Simulation summary

Ir3Ge7 [Im-3m], (110) surface, ending in half a plane of Ge over IrGe by r2SCAN → E$_{surf}$ 1.2 J m⁻²
OPYZn [R$\bar{3}$m], (10$\bar{1}$4) surface, terminated by ZnO over P by r2SCAN → E$_{surf}$ 0.7 J m⁻²
CaCuSn$_3$ [Cmmm], (010) surface, terminated by 2 Sn over Cu by r2SCAN → E$_{surf}$ 0.8 J m⁻²
FeTi2O5 [Cmcm], (100) surface, ending in half a plane of FeTi2O5 over FeTi2O5 by r2SCAN+U → E$_{surf}$ 0.9 J m⁻²
SiTiY [P4/nmm], (001) surface, terminated by Y over Si by r2SCAN → E$_{surf}$ 0.8 J m⁻²
double perovskite Ca$_2$MnO$_6$W, (010) surface, terminated by O over O by r2SCAN+U → E$_{surf}$ 1.1 J m⁻²
Pd$_5$Sr [P6/mmm], (10$\bar{1}$1) surface, terminated by half a layer of Pd over Pd and SrPd$_2$ by r2SCAN → E$_{surf}$ 1.5 J m⁻²
F$_6$IrNi [P$\bar{3}$1c], (10$\bar{1}$0) surface, terminated by NiF$_4$ over Ir$_2$F$_4$ by r2SCAN → E$_{surf}$ 0.6 J m⁻²
InOSc$_2$Y [P4/mmm], (101) surface, terminated by half a layer of YSc over ScInO by r2SCAN → E$_{surf}$ 1.3 J m⁻²
LaO$_5$Ti$_2$ [Pmmn], (011) surface, terminated by O over La by r2SCAN → E$_{surf}$ 1.3 J m⁻²
gadolinium ruthenium germanide (GdRu$_2$Ge$_2$) [#139], (101)-oriented surface, outermost layer a half layer of Gd, subsurface Ru by r2SCAN → E$_{surf}$ 2.0 J m⁻²
Ba$_8$Bi$_4$F$_2$O [I4/mmm], (101) surface, terminated by half a layer of BaO over Ba by r2SCAN+rVV10 → E$_{surf}$ 0.6 J m⁻²
IrSSb [Pca2$_1$], (010) surface, terminated by S over Ir by r2SCAN → E$_{surf}$ 0.9 J m⁻²
corundum-type gallium sesquioxide, (01$\bar{1}$2) surface, terminated by O over Ga by r2SCAN → E$_{surf}$ 1.5 J m⁻²
nickel monogermanide (NiGe) [P6$_3$/mmc], (10$\bar{1}$1) surface, terminated by half a layer of Ni over Ge by r2SCAN → E$_{surf}$ 1.3 J m⁻²
ClLaO$_4$S [P2$_1$/c], (010) surface, terminated by La over O by r2SCAN → E$_{surf}$ 0.6 J m⁻²